{"formula": "baddeleyite (ZrO2)", "case": "hydrogen interstitial paired with the hydrogen interstitial, charge -1, spin 1/2, about C1 symmetry, nucleus: Zr with 7 O at 2.06 to 2.28 Å, 3.32 Å from the atom with the most spin", "xc": "r2SCAN on HSE06 geometries", "remark": "hardly checked against measurements for such a metal; this charge is never the stable one; the orbital term is left out, and may be large; the isotropic part lacks core polarization; in a test radical the isotropic part was over 25% off the all-electron value", "⁹¹Zr anisotropic hyperfine coupling constant b (A∥ = a + 2b) [MHz]": -1.19}